Simulation summary

According to HSE06, Cs2Ca2PAs (I-4m2) has a density of 3.453 g/cm³, a mean distance to the nearest neighbour of 3.190 Å, a lattice constant a of 10.29 Å and a lattice constant c of 16.42 Å.
At the HSE06 level, Na$_2$CaBe$_2$F$_8$ (No. 166) shows a density of 2.919 g/cm³, a mean distance to the nearest neighbour of 1.708 Å, a lattice constant a of 5.266 Å, a lattice constant c of 18.20 Å and a mean distance from the Ca site to its 6 nearest neighbours of 2.351 Å.
According to PBEsol, CrRh$_6$Ru (No. 123) has a density of 12.04 g/cm³, a mean distance to the nearest neighbour of 2.651 Å, a lattice constant a of 3.758 Å, a lattice constant c of 7.528 Å and a mean distance from the Ru site to its 12 nearest neighbours of 2.666 Å.
At the r2SCAN level, Hg5ZnSe3Te3 (P3m1) shows a density of 7.431 g/cm³, a mean distance to the nearest neighbour of 2.669 Å, a lattice constant a of 4.453 Å, a lattice constant c of 21.96 Å and a mean distance from the Hg site to its 4 nearest neighbours of 2.754 Å.